Calculated properties

compound	case	method	remark	result
2H-MoSe2 (P63/mmc) doped on the Mo site to Re/(Re + Mo) = 12.5% (2.0×10²¹ cm⁻³)	bulk layered crystal, periodic array of neutral dopants, at the undoped r2SCAN+rVV10 lattice, no spin-orbit coupling	LAK on r²SCAN+rVV10 geometries	the same calculation in HSE06 missed its lab check	optical mass for the same number of electrons added to the frozen bands of the undoped host 0.791 mₑ; ħω_p (unscreened, undoped host in the RBA, equal electron density) 1.88 eV
4H-SiC:Sb (P63mc, 1.56% of Si sites, [Sb] = 7.6×10²⁰ cm⁻³)	periodic array of neutral dopants, site beside 4 C (hexagonal), at the undoped r2SCAN lattice, site symmetry 3m, no spin-orbit coupling	HSE06 on r²SCAN geometries	this method missed its lab check; another form is close in energy, and other methods may prefer it	optical mass for the same number of electrons added to the frozen bands of the undoped host 0.412 mₑ; ħω_p (unscreened, undoped host in the RBA, equal electron density) 1.59 eV
phosphorus-doped Si3Ge (space group P-4m2) at a dopant concentration of 1.5×10²¹ cm⁻³ (4.17% of the silicon sites)	ordered alloy, periodic array of neutral dopants, site beside 4 Si, at the undoped r2SCAN lattice, site symmetry -42m, no spin-orbit coupling	TASK on r²SCAN geometries	the same calculation in HSE06 missed its lab check; another form is close in energy, and other methods may prefer it	optical mass for the same number of electrons added to the frozen bands of the undoped host 0.453 mₑ; ħω_p (unscreened, undoped host in the RBA, equal electron density) 2.14 eV
2H-MoSe2 (P63/mmc) with Nb on 3.12% of the Mo sites (5.0×10²⁰ cm⁻³)	bulk layered crystal, periodic array of neutral dopants, at the undoped r2SCAN+rVV10 lattice, no spin-orbit coupling	LAK on r²SCAN+rVV10 geometries	the same calculation in HSE06 missed its lab check; the sampled k-points may miss some valleys	optical effective mass m*_opt of the dopant-free host with as many holes and a uniform neutralizing background 0.988 mₑ; unscreened plasma energy of the undoped host at the same hole concentration with a jellium background 0.839 eV
hexagonal 2H-WSe2 (P63/mmc) with W sites 2% occupied by Ta (3.2×10²⁰ dopants/cm³)	bulk layered crystal, periodic array of neutral dopants, at the undoped r2SCAN+rVV10 lattice, no spin-orbit coupling	TASK on r²SCAN+rVV10 geometries	the same calculation in HSE06 missed its lab check; the sampled k-points may miss some valleys	optical effective mass m*_opt of the dopant-free host with as many holes and a uniform neutralizing background 0.820 mₑ; unscreened plasma energy of the undoped host at the same hole concentration with a jellium background 0.736 eV
2H-MoSe2 (P63/mmc) doped on the Mo site to Ta/(Ta + Mo) = 12.5% (2.0×10²¹ cm⁻³)	bulk layered crystal, periodic array of neutral dopants, at the undoped r2SCAN+rVV10 lattice, no spin-orbit coupling	TASK on r²SCAN+rVV10 geometries	the same calculation in HSE06 missed its lab check; the sampled k-points may miss some valleys	optical effective mass m*_opt of the dopant-free host with as many holes and a uniform neutralizing background 1.03 mₑ; unscreened plasma energy of the undoped host at the same hole concentration with a jellium background 1.64 eV
hexagonal 2H-MoTe2 (P63/mmc) with Mo sites 3.12% occupied by Nb (4.1×10²⁰ dopants/cm³)	bulk layered crystal, periodic array of neutral dopants, at the undoped r2SCAN+rVV10 lattice, no spin-orbit coupling	LAK on r²SCAN+rVV10 geometries	the same calculation in HSE06 missed its lab check; the sampled k-points may miss some valleys	optical effective mass m*_opt of the dopant-free host with as many holes and a uniform neutralizing background 1.15 mₑ; unscreened plasma energy of the undoped host at the same hole concentration with a jellium background 0.698 eV
1.56 at.% Tl-substituted Si (Fd-3m, impurity density 7.7×10²⁰ cm⁻³)	periodic array of neutral dopants, at the undoped r2SCAN lattice, no spin-orbit coupling	LAK on r²SCAN geometries	the same calculation in HSE06 missed its lab check	optical effective mass of the undoped host at the same hole concentration in the rigid-band approximation 0.380 mₑ; unscreened ħω_p (undoped host, rigid bands, same hole concentration) 1.68 eV
4H polytype of SiC (P6₃mc) with arsenic substituted for 2.08% of its silicon atoms (1.0×10²¹ dopants per cm³)	periodic array of neutral dopants, site beside 4 C (quasi-cubic), at the undoped r2SCAN lattice, site symmetry 3m, no spin-orbit coupling	LAK on r²SCAN geometries	the same calculation in HSE06 missed its lab check; another form is close in energy, and other methods may prefer it	optical mass for the same number of electrons added to the frozen bands of the undoped host 0.443 mₑ; ħω_p (unscreened, undoped host in the RBA, equal electron density) 1.77 eV
P-doped SiGe (F-43m, 8.7×10²⁰ cm⁻³, 3.7% of Si sites substituted)	ordered alloy, periodic array of neutral dopants, at the undoped r2SCAN lattice, no spin-orbit coupling	HSE06 on r²SCAN geometries	this method missed its lab check	optical mass for the same number of electrons added to the frozen bands of the undoped host 0.368 mₑ; ħω_p (unscreened, undoped host in the RBA, equal electron density) 1.80 eV
As-doped Si3Ge (P-4m2, 1.56% of Ge sites substituted, 1.9×10²⁰ cm⁻³)	ordered alloy, periodic array of neutral dopants, at the undoped r2SCAN lattice, no spin-orbit coupling	TASK on r²SCAN geometries	the same calculation in HSE06 missed its lab check	optical mass for the same number of electrons added to the frozen bands of the undoped host 0.446 mₑ; ħω_p (unscreened, undoped host in the RBA, equal electron density) 0.763 eV
4H polytype of SiC (P6₃mc) with antimony substituted for 2.78% of its silicon atoms (1.3×10²¹ dopants per cm³)	periodic array of neutral dopants, site beside 4 C (quasi-cubic), at the undoped r2SCAN lattice, site symmetry 3m, no spin-orbit coupling	HSE06 on r²SCAN geometries	this method missed its lab check; another form is close in energy, and other methods may prefer it	optical mass for the same number of electrons added to the frozen bands of the undoped host 0.433 mₑ; ħω_p (unscreened, undoped host in the RBA, equal electron density) 2.07 eV